Relaxed structures from a DFT study of the reaction Si2H6(g) → SiH3* + SiH3* (dissociative adsorption; SiH3 goes to the Ga atom and SiH3 to the N atom) at two bonded surface atoms (bare Ga and bare N) on clean GaN(10-10)

They can include metastable forms and reference structures, such as a clean host or a free molecule. Learned potentials proposed many of the starting structures, and made any amorphous part.

A slab (Ga48H22N48Si2), relaxed in r2SCAN+rVV10 with the first 48 atoms held:
120
Lattice="12.7076 0 0 0 10.3482 0 0 0 25" pbc="T T F"
H 0 4.658 6
H 3.177 4.658 6
H 6.354 4.658 6
H 9.531 4.658 6
H 0 9.832 6
H 3.177 9.832 6
H 6.354 9.832 6
H 9.531 9.832 6
H 0 2.281 6.529
H 3.177 2.281 6.529
H 6.354 2.281 6.529
H 9.531 2.281 6.529
H 0 7.455 6.529
H 3.177 7.455 6.529
H 6.354 7.455 6.529
H 9.531 7.455 6.529
Ga 0 0 7.483
Ga 3.177 0 7.483
Ga 6.354 0 7.483
Ga 9.531 0 7.483
N 0 1.949 7.483
N 3.177 1.949 7.483
N 6.354 1.949 7.483
N 9.531 1.949 7.483
Ga 0 5.174 7.483
Ga 3.177 5.174 7.483
Ga 6.354 5.174 7.483
Ga 9.531 5.174 7.483
N 0 7.123 7.483
N 3.177 7.123 7.483
N 6.354 7.123 7.483
N 9.531 7.123 7.483
Ga 1.589 2.587 8.4
Ga 4.765 2.587 8.4
Ga 7.942 2.587 8.4
Ga 11.119 2.587 8.4
N 1.589 4.536 8.4
N 4.765 4.536 8.4
N 7.942 4.536 8.4
N 11.119 4.536 8.4
Ga 1.589 7.761 8.4
Ga 4.765 7.761 8.4
Ga 7.942 7.761 8.4
Ga 11.119 7.761 8.4
N 1.589 9.71 8.4
N 4.765 9.71 8.4
N 7.942 9.71 8.4
N 11.119 9.71 8.4
N 1.599 1.931 10.225
N 4.765 1.921 10.211
N 7.932 1.931 10.224
N 11.119 1.925 10.222
Ga 1.587 5.132 10.242
Ga 4.765 5.144 10.227
Ga 7.944 5.132 10.242
Ga 11.119 5.131 10.249
N 1.594 7.096 10.221
N 4.765 7.101 10.218
N 7.937 7.096 10.221
N 11.119 7.096 10.221
Ga 1.59 10.314 10.245
Ga 4.765 10.309 10.242
Ga 7.941 10.314 10.245
Ga 11.119 10.307 10.246
Ga 0.006 2.584 11.106
Ga 3.204 2.565 11.141
Ga 6.327 2.565 11.14
Ga 9.525 2.583 11.107
Ga 0.002 7.76 11.105
Ga 3.184 7.773 11.113
Ga 6.347 7.772 11.112
Ga 9.528 7.76 11.105
N 0.004 4.521 11.168
N 3.195 4.513 11.157
N 6.336 4.513 11.156
N 9.527 4.522 11.168
N 0.001 9.696 11.161
N 3.177 9.704 11.161
N 6.354 9.704 11.161
N 9.53 9.696 11.161
N 0.001 1.904 12.999
N 3.21 1.934 13
N 6.321 1.934 12.999
N 9.53 1.904 12.998
Ga 3.135 5.129 13.002
Ga 6.396 5.129 13.002
N 0.002 7.075 12.998
N 3.18 7.071 12.981
N 6.351 7.071 12.981
N 9.529 7.075 12.998
Ga 0.001 5.129 13.094
Ga 9.53 5.129 13.094
Ga 0.002 10.305 13.085
Ga 3.188 10.322 13.084
Ga 6.343 10.322 13.084
Ga 9.529 10.305 13.085
Ga 1.605 2.704 13.626
Ga 7.925 2.704 13.626
Ga 11.119 2.721 13.635
Ga 1.595 7.902 13.623
Ga 7.935 7.902 13.623
Ga 11.119 7.898 13.633
Ga 4.765 7.865 13.732
N 1.602 4.504 13.889
N 7.929 4.504 13.889
N 11.119 4.512 13.897
N 1.595 9.691 13.881
N 4.766 9.679 13.886
N 7.936 9.691 13.88
N 11.119 9.688 13.888
N 4.765 4.548 13.956
Ga 4.765 2.513 14.064
H 4.763 6.802 15.354
Si 4.766 5.256 15.535
Si 4.783 1.62 16.289
H 3.535 5.017 16.315
H 6 5.02 16.311
H 3.574 0.788 16.52
H 6.008 0.802 16.49
H 4.79 2.681 17.34
